At the DFT (PBE) level, rutile HfO2(001) (P42/mnm) (film 4.9 angstroms in thickness) shows a computed smallest direct gap of 2.503 eV. In experiments on bulk HfO2 (phase not stated), the smallest direct gap is 5.9 eV.
According to DFT-LDA, orthorhombic Cd2HgSeTe2(010) (Imm2) (film 6.9 angstroms in thickness) has a computed smallest direct gap of 1.162 eV.